loss of one H atom from adsorbed (CH3)2NNH2 to the Rh(111) surface, leaving CH3N(CH2)NH2* and H*, at a PF3 precoverage of 3.0 per nm², surface cell area 1.01 nm²
functional: rev-vdW-DF2
remark: the barrier may be too high, as the path starts above the reactants' lowest state; the layer rearranges into a higher form than its reference, and a lower one may exist
r(C···H) of the scissile bond in the transition structure: 1.57 Å
ν‡ (magnitude of the imaginary frequency, fixed slab): 896 cm-1
q_ads(TS), net Bader charge: 0.44 e
ZPE(TS) − ZPE(reactant state): -0.19 eV

reaction CH2C(O)CHC(CH)O* + O* → CHC(O)CHC(CH)O* + OH* on the Ir(100) surface
functional: rev-vdW-DF2
r(C···H) of the scissile bond in the transition structure: 1.52 Å
H-O separation at the saddle point for the nascent bond: 1.18 Å
ν‡ (magnitude of the imaginary frequency, fixed slab): 1294 cm-1
q_ads(TS), net Bader charge: -1.61 e
ZPE(TS) − ZPE(reactant state): -0.17 eV